Compound	Symmetry	Case	Theory	Result
Si	Fd$\bar{3}$m, No. 227	ordered alloy formed by replacing 1 out of every 8 Si atoms with Ge, neutral Si$_7$Ge supercell, space group P$\bar{4}$3m	DFT (PBEsol)	mean a-axis lattice parameter in terms of the host cell 5.461 Å
Ge	Fd-3m	ordered alloy with B on 1 of 16 Ge sites, neutral Ge15B cell of symmetry F-43m	DFT (PBEsol)	mean a-axis lattice parameter in terms of the host cell 5.558 Å
GaN	P63mc	ordered alloy with Sc on 1 of 4 Ga sites, wurtzite structure, neutral Ga3ScN4 cell of symmetry P3m1, Sc fills whole (0001) planes	DFT (r2SCAN)	mean a-axis lattice parameter in terms of the host cell 3.261 Å; mean c lattice constant per host cell 5.282 Å; misfit volume per Sc solute atom with respect to the pure host 5.9 Å^3
AlN	P6$_3$mc, No. 186	ordered alloy formed by replacing 1 out of every 8 Al atoms with C, wurtzite, charge-neutral Al$_7$CN$_8$ supercell, space group P3m1	DFT (PBEsol)	mean a-axis lattice parameter in terms of the host cell 3.072 Å; mean c lattice constant per host cell 4.764 Å
InP	F$\bar{4}$3m, No. 216	ordered alloy formed by replacing 1 out of every 8 In atoms with Sc, neutral In$_7$ScP$_8$ supercell, space group F$\bar{4}$3m	DFT (PBEsol)	mean a-axis lattice parameter in terms of the host cell 5.882 Å
GaAs	F$\bar{4}$3m, No. 216	ordered alloy formed by replacing 1 out of every 8 Ga atoms with B, neutral Ga$_7$BAs$_8$ supercell, space group F$\bar{4}$3m	RPBE	mean a-axis lattice parameter in terms of the host cell 5.691 Å
C	Fd$\bar{3}$m, No. 227	ordered alloy formed by replacing 1 out of every 16 C atoms with Ga, neutral C$_{15}$Ga supercell, space group F$\bar{4}$3m	DFT (PBEsol)	mean a-axis lattice parameter in terms of the host cell 3.702 Å